[r²SCAN+U, at 0 K, by one route] monoclinic CrGeO3(OH) in Pm: spontaneous polarisation = 19.3 μC/cm²
[r²SCAN+U, at 0 K, by one route] orthorhombic CsFeO2 in Ima2: spontaneous polarisation = 1.5 μC/cm²